First-principles data

* h-lithium manganese borate, point defect Pd_Li, on 1 of 6 sublattice sites: r²SCAN+rVV10 (remark: not the ground state) net magnetic moment of the simulation cell (spin only) 31 μB, maximum site-projected spin moment 4.295 μB